DFT results

[HSE06] Cu2 I4 Mg1 [I-42m, no. 121]: calculated electronic band gap = 3.32 eV
[HISS] Pd4 Ru1 Ta1 [F-43m, no. 216], lattice fixed to that of TaRuNi4: calculated electronic band gap = 0.00 eV
[PBEsol] Nb1 O8 Sc2 Ta1 [Pnc2, no. 30], external pressure of 16 GPa: calculated electronic band gap = 3.02 eV
[PBEsol] As2 Cd1 Si1 [Fdd2, no. 43]: calculated electronic band gap = 0.59 eV; vs expt.: As2 Cd1 Si1 (chalcopyrite, I-42d): band gap 1.51 eV
[PBEsol] Cs4Mg2Cd2Sb3As [Fmm2], at 1.5 GPa: calculated electronic band gap = 0.25 eV
[LDA] Ca1 Na3 Se4 Y1 [P-43m, no. 215]: calculated electronic band gap = 2.34 eV
[LDA] Co4Al3Si [R3], +1.8% shear strain between [1-100] and [0001]: calculated electronic band gap = 0.00 eV
[HSE06] Ba1 Mo1 S4 [I41/a, no. 88], ε_biax = +2.4% in the (001) plane, all other strains zero: calculated electronic band gap = 1.96 eV
[HSE06] Ag2 S1 Si1 Te3 Zn1 [Cm, no. 8]: calculated electronic band gap = 0.98 eV
[DD-RSH-CAM] C8H12S4 [P-1]: calculated electronic band gap = 4.49 eV
[PBEsol] Tl-2212 (Ba2CaCu2Tl2O8), external pressure of 16 GPa: calculated electronic band gap = 0.00 eV
[GW (G0W0 from PBE)] fcc Li: calculated electronic band gap = 0.00 eV; vs expt.: Li (bcc, Im-3m): band gap 0 eV (a metal, no gap)
[SCAN+rVV10] Ca3 Hf2 S7 [I4/mmm, no. 139]: calculated electronic band gap = 0.55 eV
[PBEsol] calcite-type FeBO3 [R-3c, no. 167], uniaxial strain ∥ [0001]: -2%: calculated electronic band gap = 0.63 eV
[DD-RSH-CAM] C12H4Cl4S4 [P21/c, no. 14], external pressure of 3 GPa: calculated electronic band gap = 4.14 eV
[DD-r²SCANH] Cd1 Cu2 S4 Si1 [I-42m, no. 121]: calculated electronic band gap = 2.34 eV; vs expt.: Cd1 Cu2 S4 Si1 (wurtz-stannite, Pmn21): band gap 2.45 eV (300 K, indirect)
[HSEsol] Pu4SeS3 [Pm-3m], +2.4% biaxial strain in the (001) plane: calculated electronic band gap = 0.00 eV
[HSE03] Rh6PdPt [Cmmm]: calculated electronic band gap = 0.00 eV
[r2SCAN] SbB4N5 [I-4]: calculated electronic band gap = 0.41 eV
[M06-SX] Bi4S2TeSeCl4 [Cm]: calculated electronic band gap = 2.00 eV
[evGW0@PBEsol] monoclinic AlNbO4, uniaxial strain ∥ [010]: +0.75%: calculated electronic band gap = 6.17 eV
[TM] Zr3TiO8 [P-43m], at 7.5 GPa: calculated electronic band gap = 3.55 eV
[HSE06+D3] CO2 [Pa-3], -1.5% uniaxial strain along [110]: calculated electronic band gap = 8.55 eV
[r2SCAN] In1 Ir2 Nb2 [P4/mbm, no. 127], lattice fixed to that of Nb2Co2In: calculated electronic band gap = 0.00 eV
[MS0] Mo4AuGeC2 [P-6m2], -0.8% uniaxial strain along [11-20]: calculated electronic band gap = 0.00 eV
[HSE06] Al1 Fe2 Ga1 H12 K2 [C2, no. 5], (001) biaxial strain, ε = +1.5%: calculated electronic band gap = 3.50 eV
[HSEsol] Ca3 Lu1 N1 P2 [Immm, no. 71]: calculated electronic band gap = 1.15 eV
[HSE06] Ag4 Au4 Pb1 [I4/mmm, no. 139]: calculated electronic band gap = 0.00 eV
[HSE06] Re1 S10 Ta4 [Cm, no. 8]: calculated electronic band gap = 0.00 eV
[r2SCAN] Ca1 Ir1 Mg2 [Cmcm, no. 63], (001) biaxial strain, ε = -1%: calculated electronic band gap = 0.00 eV
[SG4] chalcopyrite AgGaS2 [I-42d], +1.6% biaxial strain in the (100) plane, other dimensions held: calculated electronic band gap = 0.94 eV; vs expt.: unstrained AgGaS2 (I-42d): band gap 2.62 eV (298 K)
[HSE06] Li1 O6 Pb2 Ti1 [R3, no. 146], uniaxial strain ∥ [1-100]: -3%: calculated electronic band gap = 0.00 eV